VPt<sub>3</sub> (111) (Pm-3m, no. 221) (13.6 Å slab) was studied in LDA (VWN), where its net spin moment equals 0.25 μB per atom.
The (100) surface of rutile CrO2 (P42/mnm) (11.1 Å film) was studied in PBE, where its average nearest-neighbor distance ⟨d<sub>NN</sub>⟩ equals 1.857 Å, its slab thickness between the outermost nuclei equals 10.75 Å and its shortest nearest-neighbor distance equals 1.772 Å.
Within r2SCAN, Cs<sub>4</sub>CdAsP (11-20) (R3m, no. 160) (15.5 Å slab) is found to have a calculated E<sub>g</sub> (direct) of 0.765 eV.
Within r2SCAN, AlBN<sub>2</sub> (11-20) (P3m1, no. 156) (8.6 Å slab) (remark: doubtful: it includes the strain energy of another functional's geometry) is found to have a surface energy per unit area of 1.10 J m-2.
Li<sub>3</sub>Sc (Immm, no. 71) was studied in PBEsol, where its ΔE<sub>f</sub> equals 0.19 eV per atom.
MgNiO<sub>2</sub> (C2/m, no. 12) was studied in vdW-DF2, where its largest atomic spin magnetic moment equals 1.607 Bohr magnetons.
OsRuAl<sub>4</sub> (110) (C2/m, no. 12) (5.9 Å slab) was studied in LDA, where its vacuum work function equals 4.48 eV.
A neutral Ga vacancy in In3GaSe3S (P3m1) (32-atom cell, from the pure elements) was studied in PET-OMat-S+D3(BJ) (machine-learned potential), where its formation enthalpy equals 2.09 eV.
Within PBE, a 2D sheet of Hf<sub>3</sub>TaSSe<sub>7</sub> (Cm, no. 8) (1-layer slab) is found to have a mean density of states in a window of roughly ±0.2 eV centred on E<sub>F</sub> of 0.328 states/eV per atom.
Within optB88-vdW, Fe<sub>2</sub>CoPd (001) (Cmcm, no. 63) (8.1 Å slab) is found to have a net spin moment of 1.97 μB per atom.
Within PBE+D4, LaLuO<sub>3</sub> (100) (P2<sub>1</sub>/m, no. 11) (11.9 Å slab) is found to have an E<sub>vac</sub> − E<sub>VBM</sub> of 5.19 eV.
Within PBE+U, a neutral missing O atom (v<sub>O</sub>) (site 2 of 2) in glaserite-type K<sub>3</sub>NaCr<sub>2</sub>O<sub>8</sub> (28 atoms per supercell) is found to have a calculated widest gap in the density of states around E<sub>F</sub> of 1.722 eV and a calculated energy gap between occupied and unoccupied states of 0.000 eV.
AuInSn (001) (C2/m, no. 12) (5.8 Å slab) was studied in PBE, where its mean density of states in a window of roughly ±0.2 eV centred on E<sub>F</sub> equals 0.552 states/eV per atom.
A sheet of CdBiO2Cl (P21/m) (1 layer) was studied in PBE+D3(BJ), where its calculated band-gap energy equals 3.17 eV.
PdAuSn8 (C222) was studied in RPBE (remark: doubtful), where its mean density of states in a window of roughly ±0.2 eV centred on E<sub>F</sub> equals 0.437 states/eV per atom.
Within PBE, CoIr<sub>3</sub> (Imm2, no. 44) is found to have a crystallographic density D<sub>x</sub> of 19.05 g cm⁻³, an average nearest-neighbor distance ⟨d<sub>NN</sub>⟩ of 2.666 Å, a lattice constant a of 2.721 Å, a b of 8.662 Å, a cell length c of 4.702 Å and an average distance d<sub>avg</sub> from Co to the 12 nearest atoms of 2.695 Å.
Within PBE, a Zn atom occupying a Ga lattice site (Zn<sub>Ga</sub>) in InGaAlP<sub>3</sub> (P3m1, no. 156) (1 out of 4) is found to have a lattice constant a of 3.980 Å, a cell length c of 9.854 Å, an average of the 4 shortest interatomic distances from the doping site of 2.407 Å and a change in average atomic volume of -0.451 %.
Within PBE, antifluorite Na<sub>2</sub>Se (110) (14.5 Å slab) is found to have an average nearest-neighbor distance ⟨d<sub>NN</sub>⟩ of 2.915 Å, a slab thickness between the outermost nuclei of 11.98 Å and a shortest nearest-neighbor distance of 2.876 Å.
Within r2SCAN, a 2D sheet of WMoTe<sub>4</sub> (C2/m, no. 12) (2-layer slab) is found to have an E<sub>vac</sub> − E<sub>VBM</sub> of 4.86 eV.
Within PBEsol, a neutral Al-on-Ti antisite defect (Al<sub>Ti</sub>) in TiCo<sub>2</sub>Al (P4/mmm, no. 123) (32 atoms per supercell) is found to have a mean outward displacement of first-shell atoms from the defect site of -0.004 Å and a greatest distance moved by any host atom of 0.043 Å.
Al<sub>2</sub>CTe (11-20) (R3m, no. 160) (12.7 Å slab) was studied in PBEsol, where its average nearest-neighbor distance ⟨d<sub>NN</sub>⟩ equals 2.106 Å, its slab thickness between the outermost nuclei equals 12.22 Å and its shortest nearest-neighbor distance equals 1.850 Å.
The (0001) surface of Li3Ga2 (R-3m) (9.2 Å film) was studied in r2SCAN, where its surface energy per unit area equals 2.02 J m-2.
A 2D sheet of AlSe (C2/m, no. 12) (4-layer slab) was studied in r²SCAN+D3(BJ), where its electron affinity equals 3.47 eV.
Ca<sub>2</sub>PbF<sub>6</sub> (P-3m1, no. 164) was studied in SevenNet-0 (machine-learned potential), where its bulk elastic modulus equals 70 GPa.
The (100) surface of Ga2AlAs3 (Imm2) (8.1 Å film) was studied in PBE, where its average nearest-neighbor distance ⟨d<sub>NN</sub>⟩ equals 2.471 Å, its slab thickness between the outermost nuclei equals 6.625 Å and its shortest nearest-neighbor distance equals 2.449 Å.
Mo<sub>3</sub>Re (P4/mmm, no. 123) was studied in r2SCAN, where its mean density of states in a window of roughly ±0.4 eV centred on E<sub>F</sub> equals 0.760 states/eV per atom.
RuIrSi<sub>2</sub> (110) (P4/mmm, no. 123) (6.3 Å slab) was studied in r2SCAN, where its average nearest-neighbor distance ⟨d<sub>NN</sub>⟩ equals 2.485 Å, its slab thickness between the outermost nuclei equals 4.290 Å and its shortest nearest-neighbor distance equals 2.402 Å.
Within RPBE, Hf<sub>3</sub>TiNb<sub>2</sub>N<sub>6</sub> (100) (C2/m, no. 12) (20.0 Å slab) is found to have a mean density of states in a window of roughly ±0.2 eV centred on E<sub>F</sub> of 0.358 states/eV per atom.
Within PET-OMat-S+D3(BJ) (machine-learned potential), a P atom occupying a Se lattice site (P<sub>Se</sub>) in MgZnSe<sub>2</sub> (R-3m, no. 166) (1 out of 26) is found to have a substitution energy E<sub>sub</sub> of 1.74 eV.
Within PBEsol, Mg3ZnSnSiO8 (R3m) is found to have a bulk elastic modulus of 161 GPa.
In<sub>4</sub>Te<sub>5</sub>S (Cm, no. 8) was studied in PBEsol, where its conduction-band effective mass equals 0.09 m₀.
Within PBE, InTe (101) (I4/mcm, no. 140) (10.8 Å slab) (remark: doubtful: it includes the strain energy of another functional's geometry) is found to have a surface energy per unit area of 0.32 J m-2.